Q: What does r²SCAN+rVV10 give for In2GeSe [I-42d]?
A: The magnitude of the Ge quadrupole coupling constant is 2.82 MHz, the highest pure quadrupole resonance frequency of germanium is 0.469 MHz, the V_zz(Se) is 1.15 ×10²¹ V/m² and the EFG asymmetry (Se) is 0.00.

Q: What does DFT (r2SCAN) give for V2Rh5Ge [Pbam]?
A: The magnitude of the Ge quadrupole coupling constant is 32.8 MHz and the highest pure quadrupole resonance frequency of germanium is 5.42 MHz.

Task: estimate the DFT (r2SCAN) result for tetragonal Ni2BaAs2.
Answer: magnitude of the Ni quadrupole coupling constant 3.57 MHz, highest pure quadrupole resonance frequency of nickel 1.78 MHz, V_zz(As) 3.78 ×10²¹ V/m², EFG asymmetry (As) 0.00, magnitude of the As quadrupole coupling constant 28.4 MHz and highest pure quadrupole resonance frequency of arsenic 14.2 MHz

Q: What does DFT (r2SCAN) give for NbRuRhO6 [No. 163]?
A: The magnitude of the O quadrupole coupling constant is 5.43 MHz and the highest pure quadrupole resonance frequency of oxygen is 1.50 MHz.

Task: estimate the r²SCAN+rVV10 result for TiHg3O2F6 [No. 166].
Answer: magnitude of the O quadrupole coupling constant 10.7 MHz, highest pure quadrupole resonance frequency of oxygen 3.22 MHz, V_zz(F) 3.68 ×10²¹ V/m² and EFG asymmetry (F) 0.02

Task: estimate the DFT (r2SCAN) result for RaSrCaSeO6 [F-43m].
Answer: magnitude of the O quadrupole coupling constant 8.85 MHz and highest pure quadrupole resonance frequency of oxygen 2.64 MHz

Task: estimate the DFT (r2SCAN) result for LaAl3(BO3)4 [R32].
Answer: magnitude of the Al quadrupole coupling constant 1.56 MHz and highest pure quadrupole resonance frequency of aluminum 0.463 MHz

Task: estimate the DFT (r2SCAN) result for Hf3NiPt2GaAl2 [Amm2].
Answer: magnitude of the Ga quadrupole coupling constant 9.23 MHz, highest pure quadrupole resonance frequency of gallium 4.73 MHz, V_zz(Al) -0.77 ×10²¹ V/m², EFG asymmetry (Al) 0.54, magnitude of the Al quadrupole coupling constant 2.73 MHz and highest pure quadrupole resonance frequency of aluminum 0.781 MHz

Task: estimate the DFT (r2SCAN) result for NbTaGe4 [No. 12].
Answer: magnitude of the Nb quadrupole coupling constant 16.8 MHz and highest pure quadrupole resonance frequency of niobium 2.80 MHz

Task: estimate the DFT (r2SCAN) result for GaCrTi2 [No. 123].
Answer: magnitude of the Cr quadrupole coupling constant 17.1 MHz, highest pure quadrupole resonance frequency of chromium 8.57 MHz, V_zz(Ga) -3.56 ×10²¹ V/m², EFG asymmetry (Ga) 0.00, magnitude of the Ga quadrupole coupling constant 14.7 MHz and highest pure quadrupole resonance frequency of gallium 7.36 MHz

Task: estimate the DFT (r2SCAN) result for Remeika phase Sn13Co4Ca3.
Answer: magnitude of the Co quadrupole coupling constant 16.4 MHz and highest pure quadrupole resonance frequency of cobalt 3.51 MHz

Q: What does DFT (r2SCAN) give for MnTa4Si [No. 124]?
A: The magnitude of the Mn quadrupole coupling constant is 22.3 MHz, the highest pure quadrupole resonance frequency of manganese is 6.68 MHz, the V_zz(Si) is 3.85 ×10²¹ V/m² and the EFG asymmetry (Si) is 0.00.